Calculations on an In atom (neighbours O at 2.10, 2.11, 2.12, 2.18 and 2.37 Å; nearest metal Zn at 3.05 Å; 5.3 Å from the defect) at an O vacancy (charge +1; the missing O was bonded to 3 In and 1 Zn; nearest metals In at 1.6 Å, In at 2.0 Å, In at 2.8 Å, Zn at 2.8 Å and Zn at 3.3 Å) in low-density non-crystalline InGaZnO4 (mass density 5.24 g/cm³) with DFT-r2SCAN (remark: not checked against measurements; a learned potential made the glass; this method's Ga and In couplings were 30 to 70% too small in two measured radicals; the isotropic part lacks core polarization; this form is never the stable one in HSE06) yield a ¹¹⁵In hyperfine tensor average (A_xx + A_yy + A_zz)/3 of 50.0 MHz, a principal value of A(¹¹⁵In) with the smallest magnitude of 46.4 MHz, a ¹¹⁵In HFCC (intermediate-magnitude principal component) of 46.7 MHz and a largest-magnitude principal value of the ¹¹⁵In hyperfine tensor of 56.9 MHz.

With RPBE//r2SCAN+rVV10, we obtain for the reaction N(g) → N(surface) on Cu(110) surface carrying 2.8 adsorbed nitrogen atoms per nm², with no termination before adsorption (0.72 nm² cell) (remark: r2SCAN+rVV10 missed its lab check) a mean ΔE_rxn from zero up to this coverage of -3.74 eV.

With harmonic transition-state theory on RPBE//rev-vdW-DF2, we obtain for the reaction Ru(PhEt)(chd)* → Ru(cyclo[C(CH2CH2)CHCHCHCHCH])(chd)* + H* on Ru(10-15) (PhEt: ethylbenzene, chd: 1,3-cyclohexadiene) a log10 of the fraction of gas-phase collisions with the surface that lead to reaction at 300 °C of 0.0.

With CCSD(T)//ωB97X-D3(BJ), we obtain for the gas-phase ion-pair formation e⁻ + SiCl(OH) → Si(OH)⁺ + Cl⁻ + e⁻ (remark: not checked against measurements) a 0 K thermochemical limit for the reaction of 7.71 eV.

Calculations on the product complex of the gas-phase protolysis Ru(dmpd)2 + HCl → Ru(dmpd)Cl + Hdmpd (singlet; Hdmpd: 2,4-dimethyl-1,3-pentadiene, dmpd: 2,4-dimethylpentadienyl) with ωB97X-D3(BJ) yield a relative entropy at 298 K and 1 bar (vs. separated reactants) of -133.8 J/(mol K) and a q_Hirshfeld (first reactant fragment) of 0.30 e.

With B2GP-PLYP-D3(BJ)//ωB97X-D3(BJ), we obtain for the gas-phase dissociative ionization e⁻ + Si(NMe2)(OEt) → Si(OEt) + NMe2⁺ + 2 e⁻ (remark: not checked against measurements; a ground state's spin is unsure; the ion is taken intact, though it has a lower isomer) a 0 K thermochemical limit for the reaction of 12.76 eV.

Calculations on a surface N atom (bonded to 2 H and Si, and to Al of the adsorbate; donating 2 H bonds to N; 0.1 Å below the adsorbate-free surface's top heavy atom) beside intact adsorbed AlCl3 on NH2- and NH-covered beta-phase Si3N4(0001) (6.0 and 6.0 per nm², respectively) (coverage 0.67 per nm²) with r2SCAN on r2SCAN+rVV10 geometries yield a ground-state Bader charge of N of -1.79 e and a net Bader charge of the core-ionized nitrogen atom, core-hole charge included of -1.53 e.

With HSE06 ΔSCF on r2SCAN geometries, we obtain for hafnium-site iridium (Ir_Hf) in monoclinic HfO2 (charge -1, atom: O with 3 Hf at 2.06 to 2.11 Å, 2.9 Å from the defect) (remark: such values missed their lab check) a ΔE_B(O 1s) relative to the same site in the perfect lattice of -0.99 eV and an O 1s core-level shift with respect to the site-averaged pristine bulk value of -0.73 eV.